Simulation summary

When atomic C adsorbed on Mo/Si-terminated tetragonal MoSi2(110) is calculated with rev-vdW-DF2, the shortest C-Si distance (adsorbate C, surface Si) is 1.78 Å and the shortest C-Mo distance (adsorbate C, surface Mo) is 2.35 Å. When CH3CCHC(CH2)O adsorbed on Co/Si-terminated CoSi(100) precovered with 15.4 Si per nm² (1.17 nm² cell) is calculated with rev-vdW-DF2 (remark: the surface itself rearranges), the shortest C-Si distance (adsorbate C, surface Si) is 1.96 Å, the shortest O-Si distance (adsorbate O, surface Si) is 1.69 Å, the longest C-C bond length in the adsorbate is 1.53 Å and the C–O bond length in the adsorbate is 1.38 Å. We ran rev-vdW-DF2 on CH₃CHC adsorbed on the (010) surface of ScSi with mixed Sc/Si termination (lattice parameters c < a < b) and found that its shortest C-Si distance (adsorbate C, surface Si) is 1.88 Å, its shortest C-Sc distance (adsorbate C, surface Sc) is 2.36 Å, its shortest H-Sc distance (adsorbate H, surface Sc) is 2.24 Å, its longest C-C bond length in the adsorbate is 1.52 Å and its longest C-H bond length in the adsorbate is 1.13 Å. We ran rev-vdW-DF2 on CHNH on the Si/Ti-terminated C54 TiSi₂(131) surface (a < b < c setting) and found that its shortest C-Si distance (adsorbate C, surface Si) is 1.85 Å, its shortest C-Ti distance (adsorbate C, surface Ti) is 2.31 Å, its shortest N-Si distance (adsorbate N, surface Si) is 1.84 Å, its shortest N-Ti distance (adsorbate N, surface Ti) is 2.27 Å, its C–H bond length in the adsorbate is 1.09 Å and its C–N bond length in the adsorbate is 1.38 Å. We ran vdW-DF2 on aniline adsorbed on bare NiSi(010), in the setting Pnma, whose b is the shortest axis (coverage 0.89 per nm², intact) (remark: the thin slab distorts; the surface is metastable, as it has a lower form) and found that its shortest adsorbate–surface C–Si distance is 2.06 Å. When chain-C6 adsorbed on Si-terminated NbSi2(10-12) (chain-C6: a chain of bare carbon atoms) is calculated with rev-vdW-DF2, the shortest C-Si distance (adsorbate C, surface Si) is 1.84 Å, the shortest C-Nb distance (adsorbate C, surface Nb) is 2.21 Å and the longest C-C bond length in the adsorbate is 1.47 Å. When hexafluorobutadiene adsorbed on bare CoSi2(111), ending in a Si-Co-Si trilayer (coverage 0.91 per nm², intact) is calculated with rev-vdW-DF2 (remark: at best metastable, as a reacted form is lower in r2SCAN+rVV10), the shortest adsorbate–surface C–Si distance is 2.00 Å. We ran rev-vdW-DF2 on adsorbed cyclo[CH₂CH₂CH₂CH₂CH₂CH₂CH₂CH] on the Si-terminated IrSi(011) surface (axes b < a < c) and found that its shortest C-Si distance (adsorbate C, surface Si) is 1.92 Å and its longest C-C bond length in the adsorbate is 1.55 Å.